Computed values

According to HSE06 hybrid DFT, CaSn2 (R-3m) has a formation energy of -0.47 eV per atom.
At the OFR2 level, monoclinic HfLu2N4Sc2 (Cm, No. 8) shows a density of states within about 0.4 eV of the Fermi level of 0.334 states/eV per atom.
According to DFT (PBEsol), a thin film exposing the (100) face of CCaFe (approximately 12 Å thick, indexed in the ordered unit cell, with Sr on the outermost Ca sites) has a density of states within about 0.2 eV of the Fermi level of 0.565 states/eV per atom.
According to HSE06 hybrid DFT, P on the Se site (site 2 of 2) in orthorhombic Hg4SSe3 (Pmn21, No. 31) (1/12 substitution) has a largest spin moment on one atom of 0.054 μB.
At the r2SCAN meta-GGA level, tetragonal BaGe2PdRh (I-4m2, No. 119) shows a density of states within about 0.4 eV of the Fermi level of 0.574 states/eV per atom.
According to r2SCAN+D3(BJ), neutral C on the Si site (4-fold site) in monoclinic C4GeSi4Sn (Cm, No. 8) (vs. pure elements, 30 atoms/cell) has a formation energy of 4.19 eV.
At the PET-OMat-S (machine-learned potential) level, tetragonal Co2PtRh12 (I4/m, No. 87) shows a shear modulus (Hill average) of 128.7 GPa, a Young's modulus (Hill average) of 323.7 GPa, an elastic constant C11 of 369.2 GPa, an elastic constant C12 of 137.5 GPa, an elastic constant C13 of 160.9 GPa and an elastic constant C33 of 343.8 GPa.
According to EAM (force field), tetragonal Mo2NiTi3 (P4/mmm, No. 123) has a bulk modulus of 151 GPa.
At the r2SCAN meta-GGA level, monoclinic GeSn (C2/m, No. 12) shows a lattice constant a of 6.215 Å, a lattice constant b of 5.617 Å, a lattice constant c of 6.142 Å, a density of 6.847 g/cm³, a mean distance to the nearest neighbour of 2.723 Å and a β of the conventional cell of 120.0 °.
According to PET-OMat-S (machine-learned potential), the (001) face of tetragonal CuNi (I41/amd, No. 141) (15.7-Å-thick slab) has a surface energy of 2.08 J/m².
According to HSE06+D3(BJ), a 2D sheet of FeOCl-type zirconium nitride chloride (1L) has an ionization energy of 7.19 eV.
According to DFT (PBEsol), the (110) face of monoclinic CGe4 (C2/m, No. 12) (3.6-Å-thick slab) has a calculated band gap of 0.00 eV.